{"compound": "chlorine segregated at the Mo(110)∥TiN(001) coincidence interface", "system": "one solute atom per 0.84 nm², matched at 12:10 surface cells, rotated by 26.2°, TiN strained by -1.9% and -4.1%", "method": "RPBE", "remark": "the same calculation in r2SCAN missed its lab check; an idealized interface, with no sites tried inside the TiN; the fracture surfaces are metastable", "change in Griffith work of interfacial separation per solute atom (Rice-Wang, negative if embrittling), solute on the molybdenum fracture surface [eV]": -3.59}
{"compound": "an isolated pair of neutral O and Xe atoms", "system": "lowest electronic state found", "method": "scalar-relativistic r²SCAN", "HOMO level at 1.1 Å separation [eV]": -5.69, "HOMO level at 1.2 Å separation [eV]": -5.81, "HOMO level at 1.3 Å separation [eV]": -5.95, "HOMO level at 1.4 Å separation [eV]": -6.06, "HOMO level at 1.5 Å separation [eV]": -6.15, "HOMO level at 1.6 Å separation [eV]": -6.20}
{"compound": "amorphous InGaZnO4 generated with a cooling rate of 3 K/ps", "system": "Ga atom (bonded to 4 O; 2.71 Å from the defect) at an O vacancy holding one H (charge +1; as H on metal; the missing O was bonded to 3 Ga; nearest metals Ga at 1.6 Å, Ga at 2.1 Å, Ga at 2.7 Å, Ga at 2.8 Å and In at 3.3 Å)", "method": "HSE06 on r²SCAN geometries", "remark": "such values missed their lab check; a learned potential made the glass; includes a lasting rearrangement of the glass", "⁷¹Ga QCC (C_Q) [MHz]": 17.8}
{"compound": "Si(100)-(2×1):H with one H per dimer atom", "system": "etch step (*Si)2(*SiH)Si(OH) + HF(g) → (*Si)(*SiH)SiF(OH) + *SiH (HF breaking the Si-Si back bond), 1.18 nm² cell", "method": "transition-state theory on HSE06-D3(BJ)//r²SCAN+rVV10", "remark": "r2SCAN+rVV10 missed its lab check on barriers; a lower path may exist", "log₁₀[r(1 Torr, 25 °C)/s⁻¹] for reaction from the gas phase (r per free site)": -21.4, "log₁₀[r(1 Torr, 250 °C)/s⁻¹] for reaction from the gas phase (r per free site)": -11.1, "log₁₀[r(1 Torr, 600 °C)/s⁻¹] for reaction from the gas phase (r per free site)": -5.6, "log₁₀ of the surface reaction rate constant k (s⁻¹) from the adsorbed state at 25 °C": -19.1, "log₁₀ of the surface reaction rate constant k (s⁻¹) from the adsorbed state at 250 °C": -5.7, "log₁₀ of the surface reaction rate constant k (s⁻¹) from the adsorbed state at 600 °C": 1.5}